First-principles data

MgZn5STe5 [Pm, no. 6] / DFT-LDA / computed bandgap energy 0.98 eV
YbPb(110) surface [P4/mmm, no. 123], 12.5 Å thick layer / DFT (PBEsol) / surface energy 0.67 J/m^2
TiTa2Sb [P4_2/mmc, no. 131], hafnium-on-titanium substitution, substituted fraction x = 1/8 / HSE06 hybrid DFT / D(E) averaged from about 0.4 eV below to about 0.4 eV above E_F 0.744 states/eV per atom
W2Mo3S2Se8 [Cm, no. 8], 2D sheet, thickness 1 layer / HSE06+D3(BJ) / valence band maximum below the vacuum level 5.73 eV